Simulation summary

At the PET-OMAD-S (machine-learned potential) level, Al₇P₃As₃Sb [Imm2] shows a K0 of 71 GPa.